First-principles data

crystal & case & method & remark & Ni-Ni bond length (min) [Å] & upper end of the Ni–Ni bond-length range [Å] & Ni–C(ads) bond length [Å] & Ni–Mo(ads) bond length [Å] \\
\hline
adsorbate-free Ni(111) & surface Ni atom (bonded to 9 Ni, and to C and Mo of the adsorbate; 0.1 Å above the adsorbate-free surface's top heavy atom; one of 2 alike) beside reacted Mo(CO)6 (split into C5MoO5 (on Ni) and CO (on Ni)), surface coverage 1.20 nm⁻² & r²SCAN+rVV10 & other products may be lower & 2.42 & 2.50 & 2.37 & 2.71 \\